{"compound": "amorphous SiO2 with 4.1 OH per nm²", "system": "bis(ethylcyclopentadienyl)ruthenium adsorbed on a full inhibitor layer of (dimethylamino)trimethylsilane (bound by SiMe3(NMe2) + H* → SiC3H9* + C2H7N; 2.8 per nm²), less one molecule per cell,, 1.45 nm² cell, gas at 10 Pa", "method": "transition-state theory on optB88-vdW//r2SCAN+rVV10", "remark": "not checked against measurements; one patch of a glass that a learned potential made; the slab has a lower form; with estimated vibrations", "log10 of the equilibrium site occupancy (fraction of sites) by the intact molecule at 250 °C, neglecting reactions": -5.2}
{"compound": "clean Ru(0001) surface", "system": "HfI4 adsorbed on a full inhibitor layer of aniline (bound by aniline → C6H6N* + ½ H2; 1.9 per nm²), less one molecule per cell,, 1.57 nm² surface unit cell, gas-phase pressure of 10 Pa", "method": "transition-state theory on r2SCAN+rVV10", "remark": "not checked against measurements; with estimated vibrations", "log10 of the equilibrium site occupancy (fraction of sites) by the intact molecule at 250 °C, neglecting reactions": 0.0}
{"compound": "amorphous Si3N4 with 4.3 NH2 and 4.3 NH per nm²", "system": "GeCl4 adsorbed, 1.16 nm² cell, gas at 10 Pa", "method": "transition-state theory on r2SCAN+rVV10", "remark": "not checked against measurements; includes a surface proton's move; one patch of a glass that a learned potential made; the slab has a lower form", "log10 of the equilibrium site occupancy (fraction of sites) by the intact molecule at 250 °C, neglecting reactions": -3.4}